DFT results

| compound | symmetry | case | functional | result |
|---|---|---|---|---|
| ZrGaCd2 | I4/mmm | on the lattice of ZrGaTl2 | TM | density of states N(E) averaged over approximately EF ± 0.2 eV 0.860 states/eV per atom; mean carrier speed at the Fermi energy 4.097 10⁵ m/s |
| Mg3YCu4 | P4/mmm | - | MS2 | density of states N(E) averaged over approximately EF ± 0.2 eV 0.476 states/eV per atom |
| HfPtPdCu | I-4m2 | +0.8% biaxial strain in the (001) plane | rMS-RPBEl | density of states N(E) averaged over approximately EF ± 0.2 eV 0.356 states/eV per atom; mean carrier speed at the Fermi energy 5.671 10⁵ m/s; ΔE vs. the undeformed cell 1.371 meV/atom; average of the two in-plane principal stresses (tension taken as positive) 2.105 GPa |
| Mg4ZrAg | P4/mmm | - | HSE06 | density of states N(E) averaged over approximately EF ± 0.2 eV 0.401 states/eV per atom |